| formula | system | functional | remark | reaction energy (from the separated reactants to the adsorbed products) [eV] |
|---|---|---|---|---|
| clean Mo(110) surface | reaction MoO2Cl2 → MoOCl2* + O* at a full inhibitor layer of methanesulfonic acid (bound by MeSO3H → CH3SO3* + ½ H2; 5.9 per nm²), 1.54 nm² surface unit cell | optB88-vdW//r2SCAN+rVV10 | not checked against measurements; includes a rearrangement of the surface; the inhibitors move aside, over an unknown barrier | -0.40 |
| bare Ru(0001) | reaction RuO4 → RuO3* + O* at a full inhibitor layer of isopropanol (bound by iPrOH → C3H7O* + ½ H2; 3.8 per nm²), 1.57 nm² cell | rev-vdW-DF2//r2SCAN+rVV10 | not checked against measurements; the inhibitors move aside, over an unknown barrier | -4.89 |